Simulation summary

| Crystal | Space group | Case | Method | Remark | Result | experimental value |
|---|---|---|---|---|---|---|
| MgZn3Cl8 | P1 | - | DFT (r2SCAN) | - | E_f -1.53 eV per atom | - |
| TaNbAsP | Imm2 | (010) surface, 10.2 Å film | DFT (r2SCAN) | - | mean nearest-neighbour (NN) spacing 2.523 Å; geometric slab thickness excluding atomic radii 8.813 Å; shortest interatomic contact 2.465 Å | - |
| TiHfSi2 | Pmc2_1, No. 26 | - | DFT-PBE | - | mean density of states in a window of roughly ±0.4 eV centred on EF 0.352 states/eV per atom | - |
| VNbO4 | I4_1md, No. 109 | (110)-oriented surface, 9.4-Å-thick slab | DFT (r2SCAN) | - | electron work function 5.75 eV | - |
| CdTe | I-4m2, No. 119 | Ag incorporated on the Cd sublattice, +0.75% biaxial strain in the (001) plane, 1/16 doping | DFT-PBEsol | - | substitution energy 1.18 eV | - |
| MoSi2C3 | Imm2, No. 44 | (010)-oriented surface, 19.3-Å-thick slab | DFT (LDA) | - | mean density of states in a window of roughly ±0.2 eV centred on EF 0.391 states/eV per atom | - |
| In2PAs | R-3m | (11-20) surface, 3.9 Å film | DFT (r2SCAN) | - | electron work function 4.68 eV | - |
| Bi3Pt2Sb | R-3, No. 148 | Pb incorporated on the Sb sublattice, 1 out of 4 | DFT (r2SCAN) | - | substitution energy 0.49 eV | - |
| B1 ZnO | - | (110)-oriented surface, 9.2-Å-thick slab | DFT-PBE | - | electron work function 5.22 eV | ZnO (wurtzite, P63mc): work function 4.5 eV (nominal, varies with doping and surface) |
| InSe | R3m | sheet, 1 layer | DFT (LDA) | doubtful: it includes the strain energy of another functional's geometry | E_f -0.43 eV per atom | - |
| TaGe2 | P3212 | As substituting for Ge, 1 in 18 | DFT-PBEsol | - | unit-cell parameter a 4.947 Å; lattice constant c 6.740 Å; average bond length at the dopant site (10 nearest neighbors) 2.784 Å; lattice volume change on a per-atom basis 0.124 % | - |
| WVS2Se2 | P3m1 | neutral W vacancy, 24-atom cell | HSEsol | - | total spin magnetic moment of the cell 2.668 μ_B; maximum site-projected spin moment 1.005 μ_B | - |
| cubic BAs | F-43m, No. 216 | (110)-oriented surface, 10.2-Å-thick slab | PBE+D3(BJ) | doubtful: it includes the strain energy of another functional's geometry | γ_surf 1.83 J/m² | - |
| Ru2YSi2 | I4/mmm, No. 139 | Sb incorporated on the Si sublattice, 1 out of 10 | DFT (r2SCAN) | - | unit-cell parameter a 4.191 Å; lattice constant c 9.670 Å; average bond length at the dopant site (5 nearest neighbors) 2.560 Å; lattice volume change on a per-atom basis 2.530 % | - |
| MnFe3Co2Ni10 | P4mm | middle pair | DFT-PBEsol | - | mean density of states in a window of roughly ±0.4 eV centred on EF 0.917 states/eV per atom; DOS spin polarization near EF -30.70 %; total spin magnetic moment of the cell 20.24 μ_B; maximum site-projected spin moment 2.826 μ_B | - |
| NbLaN2Cl2 | R3m, No. 160 | - | PBE+D3(BJ) | doubtful | directional harmonic mean hole mass ⟨1/mh*⟩⁻¹ 3.210 m₀ | - |
| willemite-II Si3N4 | - | - | hybrid DFT (HSE06) | - | calculated largest Eg near the Fermi energy 5.566 eV; calculated highest occupied to lowest unoccupied eigenvalue gap 5.566 eV | Si3N4 (amorphous): band gap 5.0 eV (stoichiometric) |
| dhcp Ag | - | (0001)-oriented surface, 7.0-Å-thick slab | DFT-PBEsol | doubtful: the k-mesh, or the interpolation on it, may be too coarse | γ_surf 1.04 J/m² | Ag (Fm-3m): mean surface energy 1.086 J/m² |
| NiFeMn | Pmmm, No. 47 | (110)-oriented surface, 8.0-Å-thick slab | MEAM (force field) | - | γ_surf 1.71 J/m² | - |
| Hf2Al4C5 | R-3m, No. 166 | - | DFT (r2SCAN) | - | mean density of states in a window of roughly ±0.4 eV centred on EF 0.126 states/eV per atom | - |
| Ru2PSb | Pmn2_1, No. 31 | - | r2SCAN+D3(BJ) | - | mean density of states in a window of roughly ±0.4 eV centred on EF 0.522 states/eV per atom | - |
| MgZnO2 | R-3m | (11-20) surface, 6.1 Å film | DFT-PBEsol | - | E_vac − E_CBM 3.89 eV | - |
| rock-salt InTe | - | Se incorporated on the Te sublattice, 1 out of 16 | RPBE | - | mean density of states in a window of roughly ±0.4 eV centred on EF 0.454 states/eV per atom | - |
| Ga3InSeS3 | P3m1, No. 156 | P incorporated on the Se sublattice, 1 out of 4 | r2SCAN+D4 | - | substitution energy 1.68 eV | - |